Q: What does rev-vdW-DF2 give for KCuSe2 (P-421m) (no spin)?
A: The ρ is 3.81 g/cm³.

Q: What does r2SCAN give for Hf4N3 (I4/mmm)?
A: The ρ is 13.55 g/cm³, the signed distance to the hull of all other phases (positive above) is 76 meV/atom, the atomisation energy per atom is 7.31 eV per atom and the DOS at the Fermi level is 0.42 per eV per atom.

Task: estimate the r2SCAN result for C15 TiCo2 (Fd-3m).
Answer: ρ 7.36 g/cm³, signed distance to the hull of all other phases (positive above) 48 meV/atom, atomisation energy per atom 4.94 eV per atom and DOS at the Fermi level 0.72 per eV per atom

Task: estimate the r2SCAN+rVV10 result for PaSc (P4/mmm).
Answer: ρ 9.49 g/cm³, signed distance to the hull of all other phases (positive above) 174 meV/atom, atomisation energy per atom 5.36 eV per atom and DOS at the Fermi level 1.67 per eV per atom

Task: estimate the r2SCAN+rVV10 result for Bi4Na2O7 (C2/c).
Answer: ρ 7.00 g/cm³, signed distance to the hull of all other phases (positive above) 21 meV/atom and atomisation energy per atom 3.93 eV per atom

Q: What does r2SCAN give for NiGaSn (F-43m)?
A: The ρ is 7.93 g/cm³, the signed distance to the hull of all other phases (positive above) is 43 meV/atom and the DOS at the Fermi level is 0.31 per eV per atom.

Q: What does r2SCAN give for Hf7N8 (P-1)?
A: The ρ is 12.39 g/cm³, the signed distance to the hull of all other phases (positive above) is -5 meV/atom, the atomisation energy per atom is 7.43 eV per atom and the DOS at the Fermi level is 0.20 per eV per atom.

Q: What does r2SCANh give for W17O47 (P2/m)?
A: The ρ is 7.55 g/cm³.